Compound  Symmetry  Functional  Remark  Result
InGaTe  P3m1, #156  PET-OMAD-S (machine-learned potential)  -  Hill-averaged shear modulus GH 17.26 GPa; isotropic Young's modulus in the Voigt–Reuss–Hill (VRH) scheme 44.21 GPa; elastic tensor component C11 56.37 GPa; elastic tensor component C12 12.39 GPa; elastic tensor component C13 30.03 GPa; elastic tensor component C33 46.02 GPa
Y₂CuGa  P4/mmm, #123  MACE-MPA-0 (machine-learned potential)  without LO-TO splitting  highest optical phonon frequency at Γ 153 1/cm